Computed values

According to r2SCAN, AlIn₄CuSe₈ in P-42m has an electron effective mass m* of 0.14 m_e.
At the r2SCAN level, SnHf₃Ba₄O₁₂ in P4/mmm shows an electron effective mass m* of 0.59 m_e.
According to vdW-DF, AlBNAs in Amm2 has an electron effective mass m* of 0.57 m_e.
According to PBEsol, NaLi3TiS4 in P-43m (remark: doubtful) has an electron effective mass m* of 1.72 m_e.
According to GAM, InTlRb₂Te₂ in Pm has an electron effective mass m* of 1.05 m_e.
At the optB88-vdW level, K₆H₄IBr in C2/m (remark: doubtful) shows an electron effective mass m* of 0.57 m_e.
At the PBEsol level, AlGaHgSeTe₃ in P1 (remark: doubtful) shows an electron effective mass m* of 0.12 m_e.
At the r2SCAN+D3(BJ)-ATM level, Al₂ScRb₃Sb₃H₃ in R3 shows an electron effective mass m* of 0.73 m_e.
At the r2SCAN+rVV10 level, ZnMgBa₆S₈ in R32 shows an electron effective mass m* of 0.87 m_e.
At the r2SCAN level, Cd₄HgSe₂Te₃ in R3m shows an electron effective mass m* of 0.06 m_e.
According to r2SCAN, MgAlSiN3 in P21 has an electron effective mass m* of 0.34 m_e.
At the PBEsol level, BiLaRa₂O₆ in C2/m shows an electron effective mass m* of 0.44 m_e.
At the PBEsol level, silver hexafluoroantimonate(V) (AgSbF₆) in R-3 shows an electron effective mass m* of 0.66 m_e.
At the EV93 level, TlAg2InCl6 in R-3 shows an electron effective mass m* of 0.68 m_e.
According to vdW-DF-C09, ZnSrBaB₂O₆ in Cm has an electron effective mass m* of 0.48 m_e.
According to AM05, Mg2CdZnSeS3 in Pm has an electron effective mass m* of 0.19 m_e.
According to LDA, CsIF in I4/mmm has an electron effective mass m* of 0.79 m_e.
At the PBEsol level, LuH₂Se₂Cl in P2₁/m shows an electron effective mass m* of 0.60 m_e.
According to PBEsol, Ba2AuP in R-3m has an electron effective mass m* of 0.25 m_e.
At the r2SCAN level, AlInMgSe₃S in P1 shows an electron effective mass m* of 0.25 m_e.
According to r2SCAN, ordered CdS₀.₄Te₀.₆ in R3m has an electron effective mass m* of 0.11 m_e.
At the vdW-DF level, Mg₂CaTe₃ in Immm shows an electron effective mass m* of 0.34 m_e.
According to rVV10, Sc₂H₂ClBr₃ in P3m1 has an electron effective mass m* of 1.89 m_e.
According to LDA, Pb6SeSTe4 in C2/m (remark: doubtful) has an electron effective mass m* of 0.11 m_e.
According to r2SCAN+D3(BJ), K3AgO2 in Ibam has an electron effective mass m* of 0.74 m_e.
At the r2SCAN level, RhTiAs in F-43m shows an electron effective mass m* of 0.62 m_e.
According to WC, CsLiCdTe2 in I-4m2 has an electron effective mass m* of 0.16 m_e.
According to LDA, RbGeSbBr6 in P312 has an electron effective mass m* of 0.58 m_e.
At the MVS level, ZnSeSC2O6F6 in R3 shows an electron effective mass m* of 1.19 m_e.
At the PBEsol level, K₂TeBr₃Cl₃ in Cm (remark: doubtful) shows an electron effective mass m* of 0.68 m_e.
According to r2SCAN+D3(BJ)-ATM, Be₃Ba₃AsP₂H₃ in R3 has an electron effective mass m* of 0.88 m_e.
According to r2SCAN, CaSiF6 in Fm-3m has an electron effective mass m* of 0.63 m_e.